PBE run on Sr2ZrTiO6 (P4/mmm) finished: average volume per atom = 13 Å³ per atom
MACE-MPA-0 (machine-learned potential) run on InAuO (Cmme), at 12 GPa (remark: doubtful: it relaxed to a cell whose proportions differ from the given one's by over 8%) finished: average volume per atom = 17 Å³ per atom